DFT-r2SCAN predicts that K2PtTe2 (space group Immm) has a density of 5.37 g/cm³, an energy above competing phases of -45 meV/atom and a cohesive energy of 3.35 eV/atom.

DFT-PBE gives Sr2AuBrF2 (space group P4mm) a density of 6.00 g/cm³, an energy above competing phases of 103 meV/atom and a cohesive energy of 4.26 eV/atom.